1. Pr3WO6(BO3) (space group P63), neutral V_B, boron-rich environment: r2SCAN unrelaxed formation energy 10.64 eV, change of net moment without 4f moments 1 μB
2. Ca5Ge2N6 (space group C2/m), neutral V_N, Wyckoff 4i, x = 0.35, y = 0, z = 0.08, nitrogen-rich growth: r2SCAN unrelaxed formation energy 2.68 eV, change of net moment 1 μB
3. ordered In0.25Al0.75P (space group P-43m), neutral V_P, phosphorus-rich environment: r2SCAN unrelaxed formation energy 4.69 eV, change of net moment 1 μB
4. Cu2CdSiS4 (space group Pmn21), neutral Si vacancy, Si-rich: r2SCAN unrelaxed formation energy 5.09 eV